At the LDA level, polar orthorhombic (Pca21) HfO2 with N on 3.12% of the anion sites and compensating vacancies on 1.56% of the O sites (mechanically free, Hf32O61N2 cell, homogeneous polarization reversal along the pathway through the tetragonal polymorph) (remark: not checked against measurements) shows a ferroelectric switching energy barrier of 63.9 meV per formula unit, a relative energy of the reversed state (initial state = 0, dopants not redistributed) of 14.7 meV per formula unit and a ½ΔP on switching, c-axis component of 52.6 μC/cm2.